crystal  space group  case  experiment  method  remark  result
calcium manganese iridium germanide (CaMnIrGe2)  I-4m2, tetragonal  -  -  PBEsol  -  density of states within about 0.2 eV of the Fermi energy 0.341 states/eV per atom; DOS spin polarization near EF -4.96 %; maximum spin magnetic moment on a single atom 2.650 μ_B; magnetocrystalline anisotropy energy (positive for an easy axis) 0.363 meV per atom; magneto-crystalline anisotropy energy (MAE) per volume (positive values favour an easy axis) 3.378 MJ/m³; M_orb for the most magnetic atomic species 0.073 μ_B
CdZnTe2  Pna21  -  -  HSE06  -  calculated minimum direct energy gap 1.847 eV
TaW4Cr4  I4/mmm  +2% biaxial strain in the (001) plane, other dimensions held  -  HSE06  -  density of states within about 0.2 eV of the Fermi energy 0.383 states/eV per atom
ordered AlAs0.75Sb0.25  P-4m2, tetragonal  -  -  GFN1-xTB (tight binding)  -  lowest q = 0 optical phonon frequency ν_opt (minus sign if imaginary) -35.10 1/cm
COS (carbon oxysulfide)  R3m, rhombohedral  at 8 gigapascals  -  HSE06+D3  -  calculated minimum direct energy gap 5.299 eV
nickel tantalum fluoride (NiTa2F12)  P-1, triclinic  -  -  HSE06  -  maximum spin magnetic moment on a single atom 1.811 μ_B
Al8PAs4Sb3  R3m, rhombohedral  -  -  PET-MAD-S 1.6 (machine-learned potential)  -  VRH shear modulus G 34.95 GPa; Young's modulus (Voigt–Reuss–Hill average) 88.07 GPa; C11 111.4 GPa; C12 37.78 GPa; C13 31.13 GPa; C33 127.5 GPa
InSb (indium(III) antimonide)  Cmcm, orthorhombic  +1% biaxial strain in (010), no Poisson relaxation  unstrained InSb (zincblende, F-43m): band gap 0.18 eV (298 K)  LDA  -  calculated VBM–CBM gap 0.0 eV
intermetallic Sc2Pd2Sn  P4/mbm, tetragonal  -  -  r2SCAN  -  density of states within about 0.2 eV of the Fermi energy 0.583 states/eV per atom
intermetallic Ti3Cu4  I4/mmm, tetragonal  under uniaxial strain of -0.75% in the [110] direction  unstrained Ti3Cu4 (tetragonal, I4/mmm): a = 3.13, c = 19.94 Å  PBEsol  -  lattice parameter a 3.085 Å; cell parameter along the c axis 19.67 Å; volumetric mass density 7.059 g/cm³; ⟨dNN⟩ 2.547 Å; shortest Ti–X distance (X in the first shell) 2.577 Å; d_max from Ti to its first coordination shell 3.113 Å
MgSiO3 (magnesium metasilicate)  P2_1/c, monoclinic  +3% biaxial strain in (100), no Poisson relaxation  -  optB86b-vdW  -  me* 0.44 m₀
Cs2SiH6  Fm-3m  -  -  PET-OMAD-S (machine-learned potential)  -  lowest q = 0 optical phonon frequency ν_opt (minus sign if imaginary) 66.92 1/cm
AlSb  P63/mmc  -  AlSb (zincblende, F-43m): formation enthalpy -50.4 kJ/mol (298.15 K)  PBEsol  -  E_f 0.0 eV/atom
ordered MnAl1.5Ga1.5  Cmm2, orthorhombic  -  -  PET-OMat-S (machine-learned potential)  -  average volume per atom 14 Å³/atom
intermetallic LaCuIn  P6_3/mmc, hexagonal  using the LaZnIn cell parameters  -  r2SCAN  -  density of states within about 0.2 eV of the Fermi energy 0.958 states/eV per atom
intermetallic Mn2AlPt  P4/mmm, tetragonal  -  -  PBEsol  not the ground state  average volume per atom 13 Å³/atom